We ran r2SCAN on interstitial Zn near the interface of amorphous SiO2 on amorphous InGaZnO4 (model 2) (0.7 Å from interface 1 in a-SiO2, bonded to 4 O for q = +2 and to 4 O for q = 0) (remark: one site in one model; a metastable level in HSE06; includes a wider rearrangement of the stack; not converged with the cell's size; the same calculation in HSE06 missed its lab check) and found that its +1/0 CTL referenced to the VBM of amorphous InGaZnO4 is 1.15 eV.